Simulation summary

formula; space group; functional; remark; heat of formation [eV atom⁻¹]
LaIn₃Cu₄O₈; R3̄m; vdW-DF; doubtful: it includes the strain energy of another functional's geometry; -1.5
Al₆P₃AsSb₂; P3m1; GAM; -; 0.2
Ti2Pt2GeSn; R3m; r²SCAN; -; -0.9
CdZn₃S₂Se₂; Amm2; PET-OMAD-S (machine-learned potential); -; -0.7
InY₂Ag; P4/mmm; GGA-PBEsol; -; -0.5
TaNbCr4C4N2; Imm2; r²SCAN; -; -0.3
Sc₃In₂YN₆; P2/m; DFT-LDA; -; -1.4
Zr6AuSn; Pm-3; PET-OMat-S (machine-learned potential); -; -0.4